First-principles data

| Crystal | Space group | Method | Result |
|---|---|---|---|
| Au₅Mn₂Pd₅ | C2/m, no. 12 | r²SCAN | cell volume per atom 16 Å3/atom |
| Ca₃LaS₄ | Cmmm, no. 65 | r²SCAN | 5d orbital population per La atom (occupied states) 2.1; 4f orbital population per La atom (occupied states) 0.2; occupied La 4f band center relative to the Fermi level -3.74 eV; 3p orbital population per S atom (occupied states) 5.2; occupied S 3p band center relative to the Fermi level -4.54 eV |
| Y7RhBr12 | R-3 | r²SCAN+rVV10 | basal-plane hole effective mass 1.6 m_e; hole effective mass along c 2.9 m_e |
| Eu₃NpO₇ | P1̄, no. 2 | r²SCAN | ρλ along the worst axis 243 ×10⁻¹⁶ Ω m²; charge-current spin polarization P_j 100 % |